DFT results

CH$_{2}$CH adsorbed on the Al/Sc termination of Al$_{3}$Sc(111)
functional: RPBE//rev-vdW-DF2
remark: the same calculation in rev-vdW-DF2 missed its lab check
formation energy w.r.t. CH$_{4}$(g) + H$_{2}$(g): 2.79 eV

cleavage of the Hf–O bond by aqueous OH⁻ in the Hf(OH)$_{3}$-OHf(OH)$_{3}$ cluster model of HfO$_{2}$, 1 further explicit water, etchant at 1 mol/L, hydrolysis
functional: LC-ωPBE-D3(BJ)/SMD//B3LYP-D4
remark: this method missed its lab check; includes the metal's uptake of water; the metal may hold too few waters; with so few waters the separated reactants lie too high, so the etchant seems too reactive; forms with a further bridge, which can be much lower, were left out
Gibbs free energy of the reactant complex relative to the separated reactants at 25 °C: -100.8 kJ/mol
free energy change from the separate reactants to the Hf-O bond-breaking transition state at 25 °C: -42.8 kJ/mol
ΔG of the product complex vs. separated reactants (25 °C): -45.9 kJ/mol